Computed values

Crystal, Space group, System, Theory, Remark, Result
MnCaF5, C2/c, "Mg dopant on a Mn site (Mg_Mn), 1 out of 4", r²SCAN, not the ground state, net spin magnetic moment per cell 11 Bohr magnetons; largest local magnetic moment (spin contribution) 3.190 Bohr magnetons
AlNiTi2, I4/mmm, "neutral Ni monovacancy (V_Ni), 32 atoms per supercell, pure elements as reference", PBEsol, doubtful: it relaxed to a cell whose proportions differ from the given one's by over 8%, defect formation energy 1.38 eV
InCoIrSc, F-43m, "Hf dopant on a Sc site (Hf_Sc), 1 out of 8", r²SCAN, -, density of states N(E) averaged over approximately E_F ± 0.4 eV 0.482 states/eV per atom
SnCaTeO6, P312, "(11-20) facet, film thickness 10.6 Å", r²SCAN, -, valence band maximum below the vacuum level 7.20 eV
SrNi4P2, P42/mnm, "(001) surface, 5.2 Å film", HSE06, doubtful, density of states N(E) averaged over approximately E_F ± 0.2 eV 0.357 states/eV per atom
NbHf4N5, I4/m, "neutral Hf monovacancy (V_Hf), 30 atoms per supercell, pure elements as reference", r²SCAN, doubtful, defect formation energy 1.68 eV
Ga3PdCa3Ge2, P31m, -, r²SCAN+D3(BJ)-ATM, -, density of states N(E) averaged over approximately E_F ± 0.4 eV 0.306 states/eV per atom
Ga2Mn2Si, P-3m1, "(0001) facet, film thickness 14.9 Å", r²SCAN, -, vacuum work function 4.39 eV
La2Zn2In3, P21/m, -, r²SCAN, -, lattice parameter a 4.735 Å; lattice parameter b 7.437 Å; c-axis length 10.47 Å
InCu2LaGe, P4/nmm, "(100) facet, film thickness 4.3 Å", r²SCAN, -, nearest-neighbor distance averaged over all atoms 2.598 Å; slab thickness between the outermost nuclei 2.386 Å; separation of the closest pair of atoms 2.395 Å
BiAgSr, Pnma, "(001) facet, film thickness 12.7 Å", AM05, -, calculated VBM–CBM gap 0.00 eV
In2Te, -, "(100)-oriented film, ca. 9 Å thick", HSE06, -, density of states N(E) averaged over approximately E_F ± 0.2 eV 0.259 states/eV per atom